ordered In$_{0.5}$Al$_{0.5}$Bi (I$\bar{4}$2d, No. 122) was studied in DFT-PBEsol (remark: without LO-TO splitting), where its highest phonon wavenumber at q = 0 (without LO–TO splitting) equals 281 cm^-1.
YZrZn2 (P4/mmm) was studied in MACE-MPA-0 (machine-learned potential) (remark: without LO-TO splitting), where its highest phonon wavenumber at q = 0 (without LO–TO splitting) equals 142 cm^-1.
Within SevenNet-l3i5 (machine-learned potential), Sc$_{2}$In$_{2}$GaN$_{5}$ (C2/m, No. 12) (remark: without LO-TO splitting) is found to have a highest phonon wavenumber at q = 0 (without LO–TO splitting) of 559 cm^-1.
Within DFT-PBEsol, Sr$_{2}$MgAu (P4/mmm, No. 123) (remark: without LO-TO splitting) is found to have a highest phonon wavenumber at q = 0 (without LO–TO splitting) of 161 cm^-1.
Within DFT-PBEsol, SrAu$_{2}$Ga$_{2}$Sn (P$\bar{3}$m1, No. 164) (remark: without LO-TO splitting) is found to have a highest phonon wavenumber at q = 0 (without LO–TO splitting) of 169 cm^-1.
Within DFT-PBEsol, Au$_{8}$Ge (I4/mmm, No. 139) (remark: without LO-TO splitting) is found to have a highest phonon wavenumber at q = 0 (without LO–TO splitting) of 128 cm^-1.
Within MACE-MPA-0 (machine-learned potential), TiMnRuSn (F-43m) (remark: without LO-TO splitting) is found to have a highest phonon wavenumber at q = 0 (without LO–TO splitting) of 245 cm^-1.
Sc$_{4}$SiSe$_{3}$ (I4/mmm, No. 139) was studied in DFT-PBEsol (remark: without LO-TO splitting), where its highest phonon wavenumber at q = 0 (without LO–TO splitting) equals 360 cm^-1.
Within MEAM (force field), PdNi$_{5}$ (P$\bar{6}$2m, No. 189) (remark: without LO-TO splitting) is found to have a highest phonon wavenumber at q = 0 (without LO–TO splitting) of 281 cm^-1.
Within MACE-MPA-0 (machine-learned potential), Y$_{3}$Pt$_{2}$AgIn$_{3}$ (P$\bar{6}$2m, No. 189) (remark: without LO-TO splitting) is found to have a highest phonon wavenumber at q = 0 (without LO–TO splitting) of 157 cm^-1.
Within PET-OMat-S (machine-learned potential), CaCoPdGe$_{2}$ (I$\bar{4}$m2, No. 119) (remark: without LO-TO splitting) is found to have a highest phonon wavenumber at q = 0 (without LO–TO splitting) of 246 cm^-1.
Fe$_{3}$Co$_{2}$Pt$_{4}$Ni (Pmm2, No. 25) was studied in DFT-r2SCAN (remark: without LO-TO splitting), where its highest phonon wavenumber at q = 0 (without LO–TO splitting) equals 246 cm^-1.
CaMgGa$_{3}$ (I$\bar{4}$m2, No. 119) was studied in MACE-MPA-0 (machine-learned potential) (remark: without LO-TO splitting), where its highest phonon wavenumber at q = 0 (without LO–TO splitting) equals 233 cm^-1.
ordered ScTe$_{0.5}$Se$_{0.5}$ (R$\bar{3}$m, No. 166) was studied in PET-OMAD-S (machine-learned potential) (remark: without LO-TO splitting), where its highest phonon wavenumber at q = 0 (without LO–TO splitting) equals 261 cm^-1.
Tl$_{2}$Pb$_{2}$Se$_{3}$ (C2/m, No. 12) was studied in PET-MAD-S 1.6 (machine-learned potential) (remark: without LO-TO splitting), where its highest phonon wavenumber at q = 0 (without LO–TO splitting) equals 151 cm^-1.
Ta$_{3}$Mo$_{2}$Fe (P4/mmm, No. 123) was studied in EAM (force field) (remark: without LO-TO splitting), where its highest phonon wavenumber at q = 0 (without LO–TO splitting) equals 215 cm^-1.